Calculated properties

| Compound | System | Functional | Remark | Mean per-molecule reaction energy (ΔE) [eV] | Reaction energy for returning the most weakly bound molecule to the layer [eV] |
|---|---|---|---|---|---|
| amorphous HfO2 with 6.7×10¹⁴ OH/cm² | full inhibitor layer of phenylphosphonic acid (bound by PhPO3H2 + OH* → PC6H5O3* + H* + H2O), surface cell area 1.19 nm², 3.3 molecules nm⁻² | rev-vdW-DF2//r2SCAN+rVV10 | r2SCAN+rVV10 missed its lab check on layers' densities and losses; one patch of a glass that a learned potential made; the first product reacted further | -1.49 | -0.85 |
| clean (110) facet of Mo | full inhibitor layer of chlorotrimethylsilane (bound by SiMe3Cl → SiC3H9* + Cl*), surface cell area 1.54 nm², 2.0 molecules nm⁻² | RPBE//r2SCAN+rVV10 | r2SCAN+rVV10 missed its lab check on layers' densities and losses; its electronic state is in doubt | -0.68 | -0.63 |
| bare Ru(0001) | full inhibitor layer of acetylacetone (enol) (bound by Hacac → C5H7O2* + ½ H2), 1.57 nm² cell, 2.5 molecules per nm² | optB88-vdW//r2SCAN+rVV10 | r2SCAN+rVV10 missed its lab check on layers' densities and losses | -1.49 | -0.92 |
| bare W(110) | full inhibitor layer of butylsilane (bound by SiH3(nBu) → SiC4H11* + ½ H2), 1.48 nm² cell, 4.7 molecules per nm² | optB88-vdW//r2SCAN+rVV10 | r2SCAN+rVV10 missed its lab check on layers' densities and losses; a denser layer of further products may form | -2.54 | -2.51 |
| amorphous Si3N4 slab terminated by F (4.3 per nm²) and NH (4.3 per nm²) | full inhibitor layer of butanethiol (bound by BuSH → C4H9S* + H*, opening a bond of the surface), surface cell area 1.16 nm², 1.7 molecules nm⁻² | r2SCAN+rVV10 | this method missed its lab check on layers' densities and losses; one patch of a glass that a learned potential made; sensitive to the site; the slab has a lower form; this layer may not form | -1.39 | -1.11 |
| amorphous SiO2 with 4.1×10¹⁴ OH/cm² | full inhibitor layer of benzaldehyde (bound by benzaldehyde + H* → C7H7O*), surface cell area 1.45 nm², 3.4 molecules nm⁻² | r2SCAN+rVV10 | this method missed its lab check on layers' densities and losses; one patch of a glass that a learned potential made; the slab has a lower form; this layer may not form | -0.63 | -0.51 |
| amorphous Al2O3 with 7.2×10¹⁴ OH/cm² | full inhibitor layer of methoxytrimethylsilane (bound by SiMe3(OMe) + H* → SiC3H9* + CH4O), surface cell area 1.11 nm², 2.7 molecules nm⁻² | ωB97M-V//r2SCAN+rVV10 | r2SCAN+rVV10 missed its lab check on layers' densities and losses; one patch of a glass that a learned potential made; sensitive to the site; the slab has a lower form; this layer may not form | -0.56 | -0.59 |
| clean (111) facet of Cu | full inhibitor layer of FC6H4NH2 (bound by FC6H4NH2 → C6H5NF* + ½ H2), surface cell area 1.48 nm², 5.4 molecules nm⁻² | rev-vdW-DF2//r2SCAN+rVV10 | r2SCAN+rVV10 missed its lab check on layers' densities and losses; the full layer is unfavourable at 200 °C and 100 Pa | -0.09 | 0.15 |